First-principles data

Q: What does SevenNet-l3i5 (machine-learned potential) give for Mg2Co3Ga (R-3m)?
A: The bulk modulus is 104 GPa.

Q: What does PET-OMAD-S (machine-learned potential) give for Y₂PtCd (Fm3̄m, #225)?
A: The bulk modulus is 90 GPa.